r2SCAN+rVV10 run on monoclinic Bi3ScS6 in P2_1/c finished: volume = 24.1 Å³/atom
the study of a defect (r2SCAN, along one configuration coordinate) run on orthorhombic CsCdScSe3 in Cmcm, arsenic replacing selenium (As_Se) finished: width of the defect's emission band at half its height, at 300 K = 0.48 eV, defect's Huang-Rhys factor = 37.7
DFT (r2SCAN) run on tetragonal CoRuAlSi in P4/nmm finished: volume = 11.8 Å³/atom
hybrid DFT (HSE06) run on monoclinic La5YSc3Al6HfO23N in C2 finished: volume = 12.7 Å³/atom
DFT (r2SCAN) run on orthorhombic Li4HfS4 in Pnma finished: shear modulus = 14 GPa, Young's modulus = 38 GPa
DFT (r2SCAN) run on tetragonal TiReSi4 in P4/mmm finished: bulk modulus = 197 GPa
DFT (r2SCAN) run on CoOsSiP7 in Pc, (010) surface, no spin finished: surface energy = 1.47 J/m2
r2SCAN+rVV10 run on RbNaCa2I6 in R-3 finished: bulk modulus = 16 GPa
DFT (r2SCAN) run on triclinic Zn3In3Al4SnSbN12 in P1 finished: volume = 12.7 Å³/atom
DFT (PBEsol) run on (311) cubic LiCuAl2 surface in F-43m finished: surface energy = 0.89 J/m2
DFT (r2SCAN) run on triclinic Hf15RuO32 in P1 finished: shear modulus = 100 GPa, Young's modulus = 261 GPa
DFT (r2SCAN) run on Pd3Se in Cmcm, (112) surface, slab: large finished: adsorption energy of O by r2SCAN = 1.90 eV, adsorption energy of OOH by r2SCAN = 3.87 eV, adsorption energy of O less that of OOH by r2SCAN = -1.97 eV
DFT (r2SCAN) run on tetragonal CsIr10Zn4Al4As2 in P4/mmm finished: magnetic moment = 0.00 μB/atom
DFT (r2SCAN) run on Heusler Co2FeGe in Fm-3m, (211) surface finished: surface energy = 2.26 J/m2
r2SCAN+rVV10 run on cubic FrPaS3 in Pm-3m finished: formation energy = -1.81 eV/atom
r2SCAN+rVV10 run on orthorhombic BaLaAgTe3 in Cmcm, neutral missing tellurium atom (v_Te) finished: change of the net moment by a vacancy = 0.00 μB
r2SCAN+rVV10 run on tetragonal PbIF in P4/nmm finished: shear modulus = 15 GPa, Young's modulus = 37 GPa
DFT (r2SCAN) run on (101) monoclinic KSrCaNF2 surface in P2_1/m finished: ionization potential = 2.15 eV
the study of a defect (r2SCAN, against HSE06's band edges) run on monoclinic ThZrO4 in C2/c, missing oxygen atom (v_O) finished: mid-gap formation energy of an O vacancy at the oxygen-poor limit = -0.63 eV
r2SCAN+rVV10 run on Li4CdZnIn4Se4S6 in C2 finished: density = 4.13 g/cm³, energy above competing phases = 11 meV/atom, cohesive energy = 3.50 eV/atom
r2SCAN+D4 run on rhombohedral Pt2Bi3Br2 in R-3m finished: density = 10.25 g/cm³, energy above competing phases = 123 meV/atom, states at Fermi level = 0.35 per eV per atom
hybrid DFT (HSE06) run on orthorhombic Ag2Si2O5 in Pbcm finished: calculated least direct gap = 3.24 eV
hybrid DFT (HSE06) run on cubic Mg6TiO8 in P4_332 finished: magnetic moment = 0.00 μB/atom
DD-r2SCANH with spin-orbit coupling run on cubic BaPbGaTaO6 in F-43m finished: calculated band gap = 4.97 eV
r2SCAN, against HSE06's band edges run on orthorhombic CuHgSeBr in Pmma, interstitial hydrogen atom (H_i) finished: defect's donor level, below the conduction-band bottom = 1.01 eV, defect's deepest level, from the nearer band edge = 0.73 eV, defect's acceptor level, above the valence-band top = 1.21 eV, formation energy of interstitial H⁺ at the valence-band top = 0.70 eV
hybrid DFT (HSE06) run on Ba4Al6O12Te in I-43m finished: calculated band gap = 3.73 eV
r2SCAN+rVV10 run on monoclinic Ag2HgGeTe3S in Cm finished: volume = 29.0 Å³/atom
DFT (r2SCAN) run on monoclinic Cs2CuNbOTe3 in P2_1/c finished: formation energy = -1.20 eV/atom
DFT (r2SCAN) run on (10-10) trigonal LaAg4Sc3S8 surface in P3m1 finished: surface energy = 0.55 J/m2
DFT (r2SCAN) run on Y6Ni16Ge7 in Fm-3m finished: magnetic moment = 0.00 μB/atom
DFT (r2SCAN) run on NdPt3Be2 in P6/mmm (remark: 4f moments left out) finished: magnetic moment = 0.00 μB/atom
DFT (r2SCAN) run on In5Al7S18 in P1, (001) surface (remark: perhaps lowered by a distortion) finished: surface energy = 0.56 J/m2